compound  symmetry  case  method  remark  result
ilmenite-type ZnSnO3  R-3  (0001)-oriented surface, 9.5 Å thick film  PBE  -  mean nearest-neighbour (NN) spacing 2.002 angstrom; geometric slab thickness excluding atomic radii 7.445 angstrom; smallest interatomic separation 1.914 angstrom
Cu3TeS3Cl  Cm  Se substituting for Cl, under +0.5% of biaxial strain in the (11-20) plane, 1 in 4  PBE  -  unit-cell parameter a 8.150 angstrom; lattice parameter b 7.437 angstrom; cell parameter along the c axis 5.531 angstrom; average bond length at the dopant site (3 nearest neighbors) 2.381 angstrom; per-atom volume change ΔV/V0 0.346 %
Hf2ZrS4Te2  C2/m  2D slab, 2-layer slab  optB88-vdW  -  effective mass of electrons 0.46 mₑ
TiBr2Cl2  C2  -  r2SCAN  doubtful: it includes the strain energy of another functional's geometry  E_mix (ref. TiCl4 and TiBr4, both C2/c) 2.450 meV/atom
ZrTiN2  Pmmn  (1 0 0)-oriented surface, 6.2 Å thick film  revPBE  -  calculated bandgap energy 0.00 eV
BiSbSeTe2  R3m  -  PBE+D3(BJ)  -  shear modulus (VRH average) 24.56 GPa; Young's modulus E in the Hill approximation 60.91 GPa; elastic stiffness constant C11 82.84 GPa; elastic stiffness constant C12 20.02 GPa; elastic stiffness constant C13 26.38 GPa; elastic stiffness constant C33 48.29 GPa
LiGaS2  Pna21  (010) surface, 7.9 Å film  PBEsol  -  mean nearest-neighbour (NN) spacing 2.271 angstrom; geometric slab thickness excluding atomic radii 6.547 angstrom; smallest interatomic separation 2.154 angstrom
CdZnSe2  P3m1  (11-20)-oriented surface, 6.2 Å thick film  PBEsol  -  CBM depth below vacuum 3.91 eV